First-principles data

Task: estimate the PBE result for the (001) surface plane of o-zirconium ruthenium phosphide (slab thickness = 7.3 Å).
Answer: density of states within about 0.2 eV of the Fermi energy 0.860 states/eV per atom

Q: What does LDA give for the (0001) surface plane of hcp lead (P63/mmc) (slab thickness = 11.7 Å)?
A: The density of states within about 0.2 eV of the Fermi energy is 0.583 states/eV per atom.

Task: estimate the PBE result for the (001) surface of LaMnSi2 (Cmcm) (8.1 Å film).
Answer: density of states within about 0.2 eV of the Fermi energy 0.644 states/eV per atom, degree of spin polarisation around E_F -13.28 % and largest on-site spin moment 2.946 μB

Task: estimate the PW91 result for bcc tungsten.
Answer: density of states within about 0.2 eV of the Fermi energy 0.457 states/eV per atom and average v_F 8.292 10⁵ m/s

Experimentally, Ni (Fm-3m) has an ordered moment of 0.6 μB (fcc, for Ni, 0 K, neutron diffraction).
Task: estimate the LDA (VWN) result for nickel (Ni) (Fm-3m).
Answer: density of states within about 0.2 eV of the Fermi energy 1.780 states/eV per atom, average v_F 2.717 10⁵ m/s, degree of spin polarisation around E_F -79.82 % and largest on-site spin moment 0.639 μB

Task: estimate the PBE result for the (001) surface plane of NaCl-type aluminum arsenide (slab thickness = 8.0 Å).
Answer: density of states within about 0.2 eV of the Fermi energy 0.543 states/eV per atom

Q: What does RPBE give for the (100) surface of AgCoAl (I4mm) (4.3 Å film)?
A: The density of states within about 0.2 eV of the Fermi energy is 1.460 states/eV per atom.

Task: estimate the r²SCAN+rVV10 result for orthorhombic molybdenum monoboride.
Answer: density of states within about 0.2 eV of the Fermi energy 0.424 states/eV per atom and average v_F 6.081 10⁵ m/s

Q: What does r2SCAN give for the (110) surface plane of LiPd2Sn (Fm-3m) (slab thickness = 9.0 Å) (remark: doubtful)?
A: The density of states within about 0.2 eV of the Fermi energy is 0.316 states/eV per atom.

Task: estimate the PBE result for the (010) surface plane of Ru2Si3WZr3 (Amm2) (slab thickness = 5.9 Å).
Answer: density of states within about 0.2 eV of the Fermi energy 0.938 states/eV per atom

Task: estimate the RPBE result for a slab model of the (010) surface of ReTi (parent-cubic {110} orientation, thickness of about 9 Å, with replacement of the outermost titanium by hafnium).
Answer: density of states within about 0.2 eV of the Fermi energy 1.086 states/eV per atom

Q: What does PBE+D3(BJ) give for rock-salt LaTe (Fm-3m)?
A: The density of states within about 0.2 eV of the Fermi energy is 0.710 states/eV per atom and the average v_F is 6.244 10⁵ m/s.

Task: estimate the r²SCAN+rVV10 result for the (11-20) surface plane of HfN3TiV (P3m1) (slab thickness = 6.1 Å) (remark: doubtful).
Answer: density of states within about 0.2 eV of the Fermi energy 0.489 states/eV per atom

Task: estimate the PBE result for the (111) surface of Co (Fm-3m) (12.0 Å film).
Answer: density of states within about 0.2 eV of the Fermi energy 0.909 states/eV per atom, degree of spin polarisation around E_F -66.57 % and largest on-site spin moment 1.760 μB

Task: estimate the LDA (VWN) result for the (010) surface plane of AuCa3 (Pnma) (slab thickness = 9.7 Å) (remark: doubtful).
Answer: density of states within about 0.2 eV of the Fermi energy 0.896 states/eV per atom

Q: What does PW91 give for the (11-20) surface plane of RhRu (R-3m) (slab thickness = 8.1 Å)?
A: The density of states within about 0.2 eV of the Fermi energy is 1.529 states/eV per atom.

Task: estimate the PBE result for the (10-10) surface plane of Co2Rh (P-3m1) (slab thickness = 6.8 Å).
Answer: density of states within about 0.2 eV of the Fermi energy 1.386 states/eV per atom, degree of spin polarisation around E_F -42.27 % and largest on-site spin moment 1.956 μB

Task: estimate the PBEsol result for the (001) surface plane of rock-salt scandium antimonide (Fm-3m) (slab thickness = 11.8 Å).
Answer: density of states within about 0.2 eV of the Fermi energy 0.183 states/eV per atom

Q: What does LDA (VWN) give for marcasite-type copper diselenide?
A: The density of states within about 0.2 eV of the Fermi energy is 0.496 states/eV per atom.

Q: What does PBE give for WMo4 (Fmmm)?
A: The density of states within about 0.2 eV of the Fermi energy is 0.582 states/eV per atom.

Task: estimate the r2SCAN result for ThTl3 (Pm-3m) (remark: doubtful).
Answer: density of states within about 0.2 eV of the Fermi energy 0.683 states/eV per atom and average v_F 5.650 10⁵ m/s

Task: estimate the PBE result for a (001) film of AlCu (about 13 Å thick (on the ordered crystal's own axes), with Ag for the outermost Cu).
Answer: density of states within about 0.2 eV of the Fermi energy 0.301 states/eV per atom

Q: What does PW91 give for the (110) surface plane of CsCl-type LaZn (Pm-3m) (slab thickness = 13.3 Å)?
A: The density of states within about 0.2 eV of the Fermi energy is 1.029 states/eV per atom.

Q: What does PBE give for the (10-10) surface of dhcp Pd (P63/mmc) (4.7 Å film)?
A: The density of states within about 0.2 eV of the Fermi energy is 1.756 states/eV per atom.

Task: estimate the PBE result for a (001) film of PdAu2 (about 12 Å thick, with Cu for the outermost Au).
Answer: density of states within about 0.2 eV of the Fermi energy 0.397 states/eV per atom

Q: What does PBE give for the (010) surface of HfTi3N2 (Amm2) (7.0 Å film)?
A: The density of states within about 0.2 eV of the Fermi energy is 0.823 states/eV per atom.

Q: What does PBEsol give for the (111) surface plane of antifluorite dirhodium phosphide (slab thickness = 15.8 Å)?
A: The density of states within about 0.2 eV of the Fermi energy is 0.377 states/eV per atom.

Q: What does LDA give for the (101) surface plane of Mg2Ni (I4/mcm) (slab thickness = 7.9 Å) (remark: doubtful)?
A: The density of states within about 0.2 eV of the Fermi energy is 0.456 states/eV per atom.

Q: What does PBE give for aluminum antimonide (AlSb) (I-4m2)?
A: The density of states within about 0.2 eV of the Fermi energy is 0.387 states/eV per atom and the average v_F is 11.65 10⁵ m/s.

Task: estimate the PBE result for the (100) surface plane of Ge2HfSi2Ti (C2) (slab thickness = 4.3 Å).
Answer: density of states within about 0.2 eV of the Fermi energy 0.622 states/eV per atom

Task: estimate the PBEsol result for the (11-20) surface plane of vanadium nitride (VN) (P63mc) (slab thickness = 7.4 Å).
Answer: density of states within about 0.2 eV of the Fermi energy 0.694 states/eV per atom

Task: estimate the PBEsol result for B2 MoW.
Answer: density of states within about 0.2 eV of the Fermi energy 0.521 states/eV per atom and average v_F 6.406 10⁵ m/s